DFT results

crystal; space group; theory; result
Ag2HgGeSeS3; Cm, no. 8; DFT-r2SCAN; "maximum longitudinal piezoelectric modulus e 0.40 C/m2; maximum longitudinal piezoelectric coefficient d33* 10.6 pC/N; maximum shear piezoelectric coefficient d 20.5 pC/N; largest longitudinal piezoelectric voltage constant 78.4 mV m/N; maximum k_t² 1.6 %; k²_max (thickness-shear mode) 5.2 %"
Ag2HgSiTe3Se; Cm, no. 8; r²SCAN+rVV10 and r²SCAN; "maximum longitudinal piezoelectric modulus e 0.76 C/m2; maximum longitudinal piezoelectric coefficient d33* 51.8 pC/N; maximum shear piezoelectric coefficient d 73.1 pC/N; hydrostatic piezoelectric strain coefficient (magnitude) 6.2 pC/N; largest longitudinal piezoelectric voltage constant 320 mV m/N; maximum k_t² 9.8 %"
La4Ge3S12; R3c, no. 161; DFT-r2SCAN; "maximum longitudinal piezoelectric modulus e 1.17 C/m2; hydrostatic piezoelectric strain coefficient (magnitude) 0.0 pC/N; largest longitudinal piezoelectric voltage constant 127 mV m/N; largest effective e31 of a substrate-clamped film 1.82 C/m2"
CuHg2AlS4; I-4, no. 82; DFT-r2SCAN; "maximum longitudinal piezoelectric modulus e 0.58 C/m2; maximum longitudinal piezoelectric coefficient d33* 8.8 pC/N; maximum shear piezoelectric coefficient d 16.5 pC/N; hydrostatic piezoelectric strain coefficient (magnitude) 0.0 pC/N; largest longitudinal piezoelectric voltage constant 57.9 mV m/N; maximum k_t² 2.0 %"